| Crystal | Symmetry | Case | Method | Remark | Result |
|---|---|---|---|---|---|
| SiH₃CH₃* → SiH₂CH₃* + H* on Co/Si-terminated CoSi(100) with 6.8 preadsorbed CH₃ per nm² | - | A = 1.17 nm² | r²SCAN+rVV10//rev-vdW-DF2 | not checked against measurements; the layer rearranges into a higher form than its reference, and a lower one may exist; the slab's lower magnetic state isn't used | reaction energy at infinite separation of the adsorbed species -0.34 eV |
| 4H-SiC | P6₃mc, no. 186 | complex formed by a native carbon interstitial and magnesium at the silicon position, at the k site of the Si sublattice, magnetization 0 μB (charge state +2) and 1 μB (charge state +1), metastable geometry in charge state +2 | HSE06 | it has rearranged away from the named sites; the same atoms are lower as another defect; such barriers missed their lab check, and real ones can be far lower | ΔEb for e⁻ capture (Marcus), initial charge state +2 2.39 eV; ΔEb for hole capture, q = +1 (classical, from potential energy curves along the configuration coordinate) 0.01 eV; hole capture barrier from Marcus theory (initial charge state +1) 0.01 eV |